[rev-vdW-DF2] the reaction N2* → 2 N* on Ni(111) (remark: this method missed its lab check): forward barrier E_a,fwd, referenced to the adsorbed reactant = 1.95 eV, transition-state energy referenced to the vapour-phase reactant = 1.42 eV